{"compound": "GaZnRu₂Sc₄", "space_group": "R3̄m, no. 166", "system": "aluminum substitutional on zinc (AlZn), 1-in-4 replacement", "method": "r²SCAN", "ΔE_sub [eV]": -0.2}
{"compound": "ZnPt₉Ti₂", "space_group": "P4/mmm, no. 123", "system": "cobalt substitutional on platinum (CoPt) (site 4 of 4), 1-in-18 replacement", "method": "r²SCAN", "electronic density of states near the Fermi level (within about 0.4 eV) [states/eV per atom]": 0.432, "spin polarization near EF [%]": -10.59, "total spin moment per cell [Bohr magnetons]": 2.597, "maximum local spin moment [Bohr magnetons]": 2.094}
{"compound": "AlTi", "space_group": "P3m1, no. 156", "method": "r²SCAN", "electronic density of states near the Fermi level (within about 0.4 eV) [states/eV per atom]": 0.818}
{"compound": "Zr3TiN4", "space_group": "P-1", "method": "r2SCAN+D3(BJ)-ATM", "electronic density of states near the Fermi level (within about 0.4 eV) [states/eV per atom]": 0.374}
{"compound": "CaIrO4", "space_group": "C2/c", "method": "PBEsol", "ΔEf [eV/atom]": -1.5}
{"compound": "Co₈NbTa₃", "space_group": "P4̄m2, no. 115", "system": "molybdenum substitutional on tantalum (MoTa) (next to 12 Co and 4 Ta), 1-in-6 replacement", "method": "PBEsol+DMFT", "maximum long-time d-shell magnetic moment in the paramagnetic phase [Bohr magnetons]": 0.309, "largest equal-time local magnetic moment of any d shell [Bohr magnetons]": 1.804}
{"compound": "(110)-oriented SnTaTi₂ surface", "space_group": "P4/mmm, no. 123", "system": "t_film = 9.6 Å", "method": "r²SCAN", "mean nearest-neighbour distance [Å]": 2.783, "height difference between the highest and lowest nuclei in the film [Å]": 7.986, "smallest interatomic separation [Å]": 2.697}
{"compound": "Sn₂LaLi", "space_group": "Cmcm, no. 63", "system": "lutetium substitutional on lanthanum (LuLa), dopant: Lu, 25%", "method": "HSEsol", "remark": "doubtful: the cells may differ in a second way, such as a distortion that only some of them made, so their differences needn't come from the stated change", "electronic density of states near the Fermi level (within about 0.4 eV) [states/eV per atom]": 0.211}
{"compound": "InZnAg", "space_group": "P3m1, no. 156", "system": "cadmium substitutional on indium (CdIn), 1-in-9 replacement", "method": "PBEsol", "remark": "doubtful", "electronic density of states near the Fermi level (within about 0.4 eV) [states/eV per atom]": 0.302}
{"compound": "HfIn2", "space_group": "I41/amd", "system": "(001) surface, 20.1 Å film", "method": "SevenNet-l3i5 (machine-learned potential)", "specific surface energy [J/m²]": 1.1}
{"compound": "Rb2LiAsO4", "space_group": "P21", "system": "Ba substituting for Rb (7-fold site), 1 in 8", "method": "r2SCAN+D4", "total spin moment per cell [Bohr magnetons]": 1, "maximum local spin moment [Bohr magnetons]": 0.238}
{"compound": "CaSrBa₂Te₄", "space_group": "P2/m, no. 10", "method": "r²SCAN", "ΔEf [eV/atom]": -2.0}